{"formula": "baddeleyite-type HfO2", "case": "Sr(Hf)–Ti(Hf) complex, charge -1, spin 1/2, about C1 symmetry, nucleus: Hf with 7 O at 2.04 to 2.21 Å, 2.16 Å from the atom with the most spin", "xc": "hybrid DFT (HSE06)", "remark": "this charge is never the stable one; the isotropic part lacks core polarization", "isotropic component of the ¹⁷⁷Hf hyperfine tensor [MHz]": -11.0, "axial part (A∥ − A_iso)/2 of the ¹⁷⁷Hf hyperfine tensor [MHz]": -0.58}